Simulation summary

Hf₄C₃(241̄) surface [C2/c, #15] was studied in DFT (r2SCAN) (remark: on (24−1), with the saddle 0.67 eV below the gas), where its DFT-r2SCAN reaction barrier for H₂O dissociation starting from the free molecule and clean surface equals 0.00 eV. Within r2SCAN+rVV10, neutral V_Cu in SnHgCu₂TeSe₃ [Cm, #8] (under copper-rich conditions) is found to have a ΔEf of 0.3 eV. Ni₆HfSi₄(101̄4) surface [R3̄m, #166] was studied in DFT (r2SCAN), where its electron work function equals 4.8 eV. NiTaRb₂S₄ [C2/c, #15] was studied in hybrid DFT (HSE06), where its calculated energy gap equals 2.6 eV. AlCdSbTe [R3m, #160] was studied in DD-r2SCANH with spin-orbit coupling, where its calculated energy gap equals 1.8 eV. Within DFT (r2SCAN), GeSb₃Se₆ [R3, #146] is found to have a mean atomic volume of 32 A^3/atom. Within HSE06 with spin-orbit coupling where it matters, at 300 K, InBi₃O₆ [Cmc2₁, #36] is found to have an electron density-of-states effective mass (HSE06) of 0.67 m0. Within DFT (r2SCAN), RuLaGe₃ [I4mm, #107] is found to have a rigidity modulus of 53 GPa and a tensile modulus of 135 GPa. Ca₅BC₄Cl₃ [Cmcm, #63] was studied in hybrid DFT (HSE06), where its calculated energy gap equals 1.4 eV. Within r2SCAN+rVV10, LaSc3Te6 [P21/c] is found to have a total magnetic moment per atom of 0.0 μ_B/atom. Interstitial Si in Pt2Ga2Al [P-3m1] was studied in DFT (r2SCAN), where its Δμ_tot of the cell upon incorporation of a single Si atom equals 0.00 μB. Within DFT (r2SCAN), AlNiV [P4mm, #99] (remark: the magnetic order is undecided) is found to have a max. atomic moment of 1.42 μB, a Js of 0.22 T, an absolute spin polarisation at the Fermi level of 8 % and a lowest energy among non-FM spin configurations, referenced to FM of 1 meV per magnetic atom.